At the ωB97M-V//ωB97X-D3(BJ) level, the gas-phase silylation Co(acac)2 + Si2H6 → Co(SiH3)(acac) + SiH3OC(CH3)(CHC(CH3)(O)) (acac: acetylacetonate) shows an Eckart tunneling correction factor for the highest transition state at 100 °C of 1, an Eckart tunneling correction factor for the highest transition state at 200 °C of 1, an Eckart tunneling correction factor for the highest transition state at 300 °C of 1 and an Eckart tunneling correction factor for the highest transition state at 400 °C of 1.
At the r2SCAN with HSE06 band edges level, Mn on Mg's site in MgZnO2 (Pmc21) (an ordered alloy) (remark: less sure for a partly filled d or f shell; the host's gap may be too narrow; this method missed its lab check) shows a trap level E_t − E_v (+2/+1) of 1.02 eV, a trap depth E_c − E_t (+2/+1) of 2.85 eV, a trap level E_t − E_v (+1/0) of 1.96 eV and a trap depth E_c − E_t (+1/0) of 1.91 eV.
According to r2SCAN+rVV10//rev-vdW-DF2, AlH3(N(CH3)3) adsorbed on Al/Sc-terminated Al3Sc(111) precovered with 3.0 (Cp) per nm² (cell cross-section 2.03 nm^2) (remark: the same calculation in rev-vdW-DF2 missed its lab check on clean surfaces; the surface itself rearranges; an adsorbed state may be short-lived; it may split as it lands; may include a further rebuilding of the surface; the clean surface's cell may differ in width) has an adsorption energy difference from the bare surface (positive if weaker) of 0.35 eV.
At the HSE06-D3(BJ)//r2SCAN+rVV10 level, the ligand transfer F* + BBr3 → Br* + BFBr2, which hands Br to a top Hf atom (originally bonded to 5 F and 1 O) on amorphous HfO2 with 6.7 F per nm² (1.19 nm² cell) (remark: not checked against measurements; one patch of a glass that a learned potential made; the surface is metastable, as it has a lower form) shows a pre-reaction adsorption energy, negative for a bound state of -1.51 eV, a ΔE (separated reactants → separated products) of -0.50 eV, a reaction energy to the adsorbed products, referenced to the separated reactants, excluding desorption of -0.67 eV and a desorption energy of the volatile product of 0.18 eV.
According to optB86b-vdW, a bilayer of GaSe-type In2SSe (S-In-In-Se from the bottom) sliding from AbbA BccB to AbbA CaaC stacking (bottom-up stacking notation, uppercase anions) (remark: not checked against measurements; sensitive to the choice of valence shells) has an interlayer binding energy (in AbbA BccB stacking) of 19.00 meV/Å², a sliding barrier (out of AbbA BccB stacking) of 21.05 meV per unit cell, a sliding barrier per area (out of AbbA BccB stacking) of 1.562 meV/Å², a sliding barrier (out of AbbA CaaC stacking) of 18.14 meV per unit cell and a peak interlayer shear stress (out of AbbA BccB stacking) of 340 MPa.
According to r2SCAN-D4//ωB97X-D3(BJ), the gas-phase dissociative electron attachment e⁻ + Zr(tBu)(OMe)3 → Zr(OMe)3⁻ + tBu (remark: not checked against measurements) has a minimum energy thermochemically required for the reaction at 0 K of 2.16 eV.
At the rev-vdW-DF2//r2SCAN+rVV10 level, the etch step (*Ge)(*Si)(*SiCl)GeCl + Cl(g) → (*Ge)(*SiCl)GeCl2 + *Si• (Cl• breaking the Ge-Si back bond, from the Ge side) on Si0.5Ge0.5(100)-(2×1) surface, each dimer atom capped by one Cl (at a site where one Ge atom starts bonded to Cl at 2.16, Si at 2.41, Si at 2.47, Ge at 2.44 Å, 1.22 nm² cell) (remark: r2SCAN+rVV10 missed its lab check on barriers; its electronic state is in doubt; one random arrangement of the alloy; other bonds change too; semilocal DFT tends to lower or remove radicals' barriers; the saddle may be that of another motion; without the halogen atom's spin-orbit coupling) shows a transition state energy with respect to the separated reactants of -0.30 eV.
At the r2SCAN+rVV10 level, the etch step (*N)Si(OH)3 + H2O(g) + H2O(g) → *NH + H2O(g) + Si(OH)4(g) (H2O breaking the last Si-N back bond, with a second H2O as the proton's relay; once the site has reacted with 2 H2O) on β-Si3N4(0001) with 6.0 OH and 6.0 NH per nm² (1.50 nm² cell) (remark: one edge is a state of the slab's back; the reference surface relaxed to a lower form; the surface is metastable, as it has a lower form) shows a HOMO level of the slab before the etch step (E_vac = 0) of -6.47 eV, a lowest unoccupied level of the slab relative to the vacuum level before reaction of -1.83 eV and an E_HOMO − E_vac of the slab (after the step, any gaseous product desorbed) of -6.43 eV.